Crystal & System & Functional & Remark & Result \\
\hline
AlN(10-10), with one F on each top Al and one H on each top N, after adsorbing 1.1 HF per nm² & removal of one surface atom as NH3(g), 0.93 nm² supercell & RPBE//r2SCAN+rVV10 & not checked against measurements; an upper bound & energy of removal at the most favourable site found, using surface ligands where any are needed 1.72 eV \\
hydroxylated m-HfO$_2$($\bar{1}$11) slab with 2.3 singly coordinated and 2.3 bridge-bonded OH groups per nm² of surface & C atom (in C9H17HfN2O3; bonded to H, 2 C and Hf; C-C 1.42 to 1.52 Å, C-Hf 2.43 Å; one of 2 alike) of the adsorbed product of the step O-Hf(C5H5)(NMe2)2* + O3 → O-Hf(NMe2)2(C5H5O3)* (earlier: HfCp(NMe2)3 binds at O-H and loses NMe2 as HNMe2), surface coverage 0.76 nm⁻² & PBEsol ΔSCF on r2SCAN+rVV10 geometries & its lab check passed, but had no case like this; the product may have lower forms & C 1s BE (vs. E$_{vac}$ of the adsorbate-free surface, one-point calibration to experiment) 288.86 eV \\